DFT results

We ran r2SCAN on monoclinic Ce₂Mo₂C₃ (C2/m) and found that its heat of formation is -0.36 eV/atom.
When monoclinic Ag₇Ga₅ (C2/m) is calculated with r²SCAN+rVV10, the net magnetization is 0.00 μB per atom.
We ran r²SCAN, at 300 K with vibrations on orthorhombic Zr₂AlSi (Amm2) and found that its V(300 K) from r2SCAN with phonon contributions is 18.94 Å^3/atom.
When orthorhombic La₃AlO₆ (Cmc2₁) is calculated with HSE06, the theoretical direct band gap is 5.87 eV and the theoretical E_gap with SO coupling is 5.82 eV.
When hexagonal NaCuTe (P6₃/mmc) is calculated with r²SCAN+rVV10, the incompressibility is 39 GPa.
When a (301)-oriented surface of triclinic Ta₇Nb₈PtC₁₆ (P-1) is calculated with r2SCAN, the vacuum work function is 3.85 eV.
We ran r²SCAN-L on PaCu2Ga2 (P4/nmm) and found that its net magnetization is 0.00 μB per atom.
We ran r2SCAN on tetragonal ScNi₂Si₂ (I4/mmm) and found that its net magnetization is 0.00 μB per atom.